Computed values

## a-Al₂O₃/a-InGaZn₄O₇ interface with a nearby oxygen vacancy, 0.1 Å into the amorphous Al2O3 from interface 1, at a site bonded to 2 Al + 2 Zn
HSE06 hybrid DFT results
remark: one site in one model; shallow levels aren't counted; a nearby site is lower; a lower state of another sort isn't counted; a lower structure may be missing
stable charge q between the valence and conduction band edges of a-InGaZn₄O₇: 2 e